Computed values

Within vdW-DF2, a thin (110)-oriented layer of Hf5RuRh4 (thickness ~9 Å, Co replacing the outermost Rh atoms) is found to have a calculated band gap Eg of 0.00 eV.